Compound & Space group & System & Method & Remark & Result \\
\hline
Pd (palladium) & Fm-3m & interstitial He (He_i) diffusion, highest-energy TS for 3D migration, He neighbors: 4 Pd & r2SCAN & run without spin, though r2SCAN would give the crystal moments & nearest He–Pd separation 1.92 Å; distance from He to the nearest ideal Pd lattice site 1.65 Å; helium hopping distance 1.79 Å \\
bare (001) surface of β-Mo2N & - & etch step *NH2 + *NH → *N + NH3(g) (NH3 forming from NH2 and a neighbouring NH; once the site has reacted with 3 HCl), A = 1.44 nm² per surface cell & RPBE//r²SCAN+rVV10 & not checked against measurements; its electronic state is in doubt; other bonds change too; r2SCAN+rVV10's magnetism here may be an artefact; the initial surface may have a lower form; the surface is metastable, as it has a lower form & ΔE to separated products, best site found 0.76 eV \\
Fe dissolved interstitially in low-k organosilicate glass (SiCOH) with two CH3 groups for every three Si & - & defect charge -1, energetically preferred site of each cell, arithmetic mean over cells & r2SCAN & the glass is a bond-switching model & Bader charge of Fe 0.48 e; net magnetic moment (spin) 3 Bohr magnetons \\
wurtzite AlN(0001) film sandwiched between two Pt(111) electrodes under short-circuit boundary conditions & - & 8 cation planes thick, fcc Pt strained to fit the film, abrupt single-domain model, with 2/3 N added for each outermost cation at its top interface, at the bottom electrode & LDA on r²SCAN+rVV10 geometries & the same calculation in r2SCAN+rVV10 missed its lab check; an electrode reconstructed; includes any change in the interface's bonding & change in the interfacial barrier EC − EF on ferroelectric switching (P away from minus toward the electrode) 0.05 eV \\
amorphous InZnO_x (In/Zn = 1/5) & - & Zn atom (with a share of the trapped electrons; neighbours O at 1.91 and 2.03 Å; nearest metal Zn at 2.34 Å; 2.6 Å from the defect) at interstitial H (charge -1; as a hydroxyl; nearest metals Zn at 2.3 Å, Zn at 2.3 Å, Zn at 2.6 Å, In at 2.6 Å and In at 2.6 Å) & r2SCAN & such values missed their lab check; a learned potential made the glass; metals trap two of the electrons, and in HSE06 such forms are almost never as stable as charge +1 & ⁶⁷Zn quadrupolar coupling constant C_Q 44.4 MHz; asymmetry parameter η of the electric field gradient tensor 0.42 \\
the gas-phase dissociative ionization e⁻ + BMe2(CH2Ph) → BMe(CH2Ph)⁺ (rearranged) + CH3 + 2 e⁻ & - & - & CCSD(T)//ωB97X-D3(BJ) & not checked against measurements & minimum energy thermochemically required for the reaction at 0 K 10.12 eV \\
4H-silicon carbide & P6_3mc & N replacing C adjacent to Be replacing Si, 4H polytype, charge 0, spin 1/2, on the hexagonal site of C and the hexagonal site of Si, about Cs symmetry, nucleus: Si with 4 C at 1.86 to 1.91 Å, 1.86 Å from the atom with the most spin, mean of 2 alike & PBEsol on HSE06 geometries & the isotropic part lacks core polarization & Fermi-contact hyperfine coupling a for silicon-29 14.9 MHz; axial component b of the ²⁹Si hyperfine tensor (A∥ = a + 2b) -1.01 MHz \\
O vacancy close to the Ge(001)/HfO2 interface & - & 0.4 Å into the amorphous HfO2 from interface 1, the upper (001) face of Ge against HfO2, at a site bonded to 2 Ge + 1 Hf & r2SCAN & one site in one model; one charge is only metastable; includes a wider rearrangement of the stack; the same calculation in HSE06 missed its lab check & (0/-1) charge transition level above the Ge VBM 0.72 eV; (-1/-2) charge transition level above the Ge VBM 0.29 eV \\
ferroelectric orthorhombic hafnium oxide & - & H interstitial adjacent to Si replacing Hf, charge 0, spin 1/2, about C1 symmetry, nucleus: O with 3 Hf at 2.06 to 2.13 Å, 2.78 Å from the atom with the most spin & r²SCAN on HSE06 geometries & this charge is never the stable one; the electron may be partly the host's own; in a test radical the isotropic part was over 25% off the all-electron value & ¹⁷O hyperfine coupling (Axx + Ayy + Azz)/3 -21.0 MHz; uniaxial hyperfine constant b of the oxygen-17 nucleus (A∥ = a + 2b) -3.90 MHz \\
CH3O adsorbed on Mo(110) precovered with 6.2 I per nm² & - & 1.12 nm² cell & r²SCAN+rVV10//rev-vdW-DF2 & the same calculation in rev-vdW-DF2 missed its lab check on clean surfaces & reaction energy to form it from the gases CH4, H2O and H2 -0.12 eV; adsorption energy relative to that on the clean surface (positive = destabilized) 0.45 eV \\
amorphous SiBCN (hydrogen content 8 at.%, cell composition Si28B24N54C8H10) & - & reaction Si-N + HBr → Si-Br + H-N of one molecule with one Si-N bond, at one 1.69 Å bond picked as typical, with the attacked Si bonded to 3 N and 1 C, and the leaving N to 1 H and 2 Si at angles of 110° and 123° to the bond, in the product & r²SCAN+rVV10 & the glass is a bond-switching model; other bonds change too; the molecule splits at another bond first & Bader atomic charge Q of the attacked silicon centre 2.94 e; atoms-in-molecules (AIM) net charge of the leaving nitrogen -1.66 e; Bader charge q of the Br from the incoming molecule -0.73 e; QTAIM charge of the transferred H atom 0.43 e \\
gaseous SnMe3(OCH2CF3) & - & name: trimethyl(2,2,2-trifluoroethoxo)tin & G0W0@ωB97X-D3(BJ)//ωB97X-D3(BJ) & not checked against measurements & electron binding energy of occupied level 8, numbered downward from the highest with degenerate levels taken together 14.8 eV; electron binding energy of occupied level 9, numbered downward from the highest with degenerate levels taken together 15.0 eV; electron binding energy of occupied level 10, numbered downward from the highest with degenerate levels taken together 15.1 eV; electron binding energy of occupied level 11, numbered downward from the highest with degenerate levels taken together 15.4 eV; electron binding energy of occupied level 12, numbered downward from the highest with degenerate levels taken together 15.9 eV; electron binding energy of occupied level 13, numbered downward from the highest with degenerate levels taken together 16.6 eV \\
the reaction CH3CH2OH* → CH2CH2OH* + H* on Ru(0001) precovered with 1.3 cod per nm² & - & 1.59 nm² cell, cod: 1,5-cyclooctadiene & harmonic transition-state theory on r²SCAN+rVV10//rev-vdW-DF2 & the same calculation in rev-vdW-DF2 missed its lab check on clean surfaces' barriers & log10 of the rate constant of the forward reaction in s⁻¹ at 200 °C 6.7; log10 of the rate constant of the forward reaction in s⁻¹ at 300 °C 7.6; log10 of the rate constant of the forward reaction in s⁻¹ at 400 °C 8.3; common logarithm of the rate constant of the back reaction in s⁻¹ per site, at 300 °C and unit coverages 5.1 \\
hydroxylated bixbyite Y2O3(111) surface with 3.1 bridging OH groups per nm² & - & C atom (in C3H9Si; bonded to 3 H and Si; C-Si 1.88 Å) of reacted SiMe3Cl (split into C3H9Si (on O) and Cl (on Y)), coverage 0.52 × 10¹⁴ cm⁻² & r²SCAN on r²SCAN+rVV10 geometries & other products may be lower & Bader effective charge of carbon in the ground state -0.69 e; q_Bader(C) with the core hole (hole charge included) -1.38 e; Bader electrons gained by the adsorbate upon core-hole creation (overestimates the charge transfer) 0.09 \\
BaZrO3 (barium zirconate) & Pm-3m & cleavage on the (100) plane, cubic perovskite phase, separation between atomic layers spaced 2.10 Å, Zr/O outer layer on one fracture face and Ba/O outer layer on the other & r²SCAN+rVV10 on r²SCAN geometries & not checked against measurements & rigid-block cohesive strength estimated at the separation of maximum traction in r2SCAN 19.7 GPa \\
hydroxylated w-ZnO(0001) with a bridging OH coverage of 5.6 nm⁻² & - & surface Zn atom (bonded to 3 O; 1.3 Å below the adsorbate-free surface's top heavy atom) beside reacted AlEt3 (split into C4H10Al (on O) and C2H5 (on Zn)), coverage 0.92 × 10¹⁴ cm⁻² & r²SCAN ΔSCF on r²SCAN+rVV10 geometries & its lab check passed, but had no case like this; the slab has an unscreened polarization field; the slab's own field lowers the top's lines by roughly 0.2 eV against the substrate's; other products may be lower & Zn 2p3/2 core-level shift with respect to the substrate line 0.46 eV; initial-state contribution to the Zn 2p3/2 core-level shift relative to the substrate peak 0.47 eV \\
dissociation of adsorbed PF into adsorbed F and P on Al-terminated Ni2Al3(10-11) & - & - & r²SCAN+rVV10//rev-vdW-DF2 & not checked against measurements & reaction energy at infinite separation of the adsorbed species -2.53 eV \\
hydroxylated α-cristobalite SiO2(101) (single silanols, 4.9 OH/nm²) & - & reaction O-SiH3* + Me2NNH2 → O-SiH2(NHNMe2)* + H2 (co-reactant's ligand exchange; following O-H* + SiH3(NiPr2) → O-SiH3* + HNiPr2; the grafted Si is bonded to one O of the surface), lateral cell size 1.63 nm² & transition-state theory on HSE06-D3(BJ)//r²SCAN+rVV10 with a ωB97M-V cluster correction & r2SCAN+rVV10 missed its lab check on barriers & lg(r/s⁻¹) per vacant site for reaction from the gas phase at 100 °C and 1 Torr -10.6; lg(r/s⁻¹) per vacant site for reaction from the gas phase at 200 °C and 1 Torr -8.5; lg(r/s⁻¹) per vacant site for reaction from the gas phase at 300 °C and 1 Torr -7.2; lg(r/s⁻¹) per vacant site for reaction from the gas phase at 400 °C and 1 Torr -6.2; log10 of the rate constant (s⁻¹) for reaction from the adsorbed state at 100 °C -9.7; log10 of the rate constant (s⁻¹) for reaction from the adsorbed state at 200 °C -5.3 \\
amorphous InGaO_x (In/Ga = 1/2) & - & Ga atom (neighbours O at 1.82, 1.86 and 1.86 Å; H at 1.61 Å; nearest metal Ga at 3.02 Å; 1.61 Å from the defect) at an O vacancy holding one H (charge -1; as H on metal; the missing O was bonded to 3 Ga; nearest metals Ga at 1.9 Å, Ga at 2.1 Å, Ga at 2.4 Å, Ga at 2.7 Å and Ga at 3.4 Å) & r2SCAN & not checked against measurements; a learned potential made the glass; it may ionize in a larger cell; metals trap two of the electrons, and in HSE06 such forms are almost never as stable as charge +1; without the cell's charged background, about 0.2 eV higher per unit of positive charge; with the core hole its sign may differ & initial-state chemical shift of the Ga 1s binding energy from its mean in the defect-free film 0.17 eV; initial-state Ga 1s core-level shift (CLS) from the same atom's binding energy in the pristine structure 0.02 eV \\
VN & P-6m2 & Mn migration by the vacancy mechanism, on V's site, paired with a vacancy of V & RPBE on r²SCAN geometries & the same calculation in r2SCAN missed its lab check & diffusion activation energy at constant vacancy concentration 2.21 eV \\
(100)-oriented LiF surface & - & reaction Li* + F* + 2 THF(g) → Li vacancy + LiF(THF)2(g) at a top Li atom (originally bonded to 5 F), A = 1.18 nm² per surface cell & ωB97M-V//r²SCAN+rVV10 & not checked against measurements & net reaction energy per atom removed 2.43 eV \\
reaction TiCpCl3* → TiCl3* + (Cp)* on Si-terminated C54-TiSi2(111) precovered with 3.7 N(CH3)2 per nm² & - & lateral cell area: 1.36 nm² & r²SCAN+rVV10//rev-vdW-DF2 & the same calculation in rev-vdW-DF2 missed its lab check on clean surfaces' barriers; the surface itself rearranges; the layer rearranges into a higher form than its reference, and a lower one may exist; a lower path may have been missed; only an estimate, as no saddle converged & Ea from the adsorbed reactant 3.57 eV; ETS − E(gas-phase reactant) 2.87 eV \\
decomposition of TaCl* to Ta* and Cl* on the (10-12) surface of TaSi2, Si-terminated and precovered with 15.7 Si per nm² & - & lateral cell area: 1.53 nm² & rev-vdW-DF2 & this method missed its lab check on clean surfaces' barriers; the surface itself rearranges; the layer rearranges into a lower form than its reference; an adsorbed state may be short-lived; the layer has a lower arrangement that the search missed; the layer rearranges into a higher form than its reference, and a lower one may exist; the layer is metastable; only an estimate, as no saddle converged & transition-state energy relative to the separately adsorbed products 0.11 eV \\
diamond(100)-(2×1), with one H on each dimer atom & - & etch step Cl2(g) → 2 Cl (near the surface, with no covalent bond to it), with none of the surface's bonds parted (the first reaction of Cl2 near the C-C dimer bond of (*C)2(*CH)CH), 1.01 nm² cell & rev-vdW-DF2//r²SCAN+rVV10 & r2SCAN+rVV10 missed its lab check on barriers; a spin crossing wasn't calculated; another bond may react more easily; its electronic state is in doubt & activation barrier relative to the adsorbed state 1.23 eV; ETS relative to the separated reactants 1.06 eV; reverse barrier -0.01 eV; highest overall barrier between any state and a later state on the energy profile 1.25 eV \\
amorphous InGaZnO4 with 6.9 OH per nm² & - & band of the Zr-O stretch of O bonded to two Zn and Zr (one mode per cell) at the reacting site before the step O-ZrCl3* + H2O → O-ZrCl2(OH)* + HCl (earlier: ZrCl4 binds at O-H and loses Cl as HCl), 1.2 nm² cell & rev-vdW-DF2 & not checked against measurements; one small patch, and a learned potential made the glass; other bonds also changed, which the equation doesn't show & infrared intensity I⊥ (per cell, field perpendicular to the surface plane) 96 km/mol \\
β-Si3N4(0001) with 6.0 NH2 and 6.0 NH per nm² & - & reaction N-H* + Nb(OEt)5 → N-Nb(OEt)4* + EtOH (first ligand exchange), 1.50 nm² cell & r²SCAN+rVV10 & - & ZPE correction to the activation energy relative to the adsorbed state -0.12 eV; ZPE correction to the TS energy (relative to separated reactants) -0.10 eV; ZPE correction to the pre-reaction adsorption energy 0.02 eV; ZPE correction to the reaction energy from separated reactants to separated products -0.03 eV \\
CH2* → CH* + H* on θ-CuAl2(101) (Al/Cu-terminated) & - & - & r²SCAN+rVV10//rev-vdW-DF2 & not checked against measurements & reaction energy at infinite separation of the adsorbed species 0.26 eV \\
Hf0.5Zr0.5O2 + 3.12 at.% Ge + 3.12 at.% Ce (cation basis), orthorhombic Pbca, antipolar & - & 0 GPa, Hf15Zr15GeCeO64 quasirandom supercell, single configuration & PBEsol & not checked against measurements & energy relative to the polar orthorhombic Pca2_1 phase 1.8 meV per formula unit \\
F-terminated Ge(110) with one F per top-layer Ge atom & - & etch step (*Ge)GeF3 + H(g) → *Ge• + GeHF3(g) (H• breaking the last Ge-Ge back bond; once the site has reacted with 2 F2), A = 1.36 nm² per surface cell & r²SCAN+rVV10 & - & ZPE correction to the activation energy from the adsorbed state 0.04 eV; ZPE correction to the transition-state energy (vs. separated reactants) 0.06 eV; ZPE correction to the adsorption energy before reaction 0.02 eV \\
amorphous Y2Si2O7 & - & one H2O molecule, at one cell's lowest site, centred 2.49 Å from the nearest atom of the undisturbed glass, closest contact H to O 1.58 Å, at rest & r²SCAN+rVV10 & a learned potential made the glass; for the intact gas, which may also react with the glass & q_Bader(molecule) 0.00 e; longest molecular bond length 1.005 Å; displacement of the most displaced atom of the amorphous host 0.14 Å; strain energy of the glass network 0.32 eV \\
gaseous CoCp(CO)(py) & - & name: carbonyl(cyclopentadienyl)(pyridine)cobalt & binary-encounter-Bethe (BEB) theory on Hartree-Fock orbitals with an ωB97M-V threshold & not checked against measurements; a ground state's spin is unsure & maximum total electron ionization cross section σ_max 27.8 Å²; electron impact energy at maximum σ_ion 81 eV \\
MoN & Pnma & interstitial Nb & optB86b-vdW on r²SCAN geometries & not checked against measurements; the perfect host can distort, which makes this less sure; it pushes an atom of Mo off its site & Nb defect formation energy (reference: elemental bulk Nb) 6.86 eV \\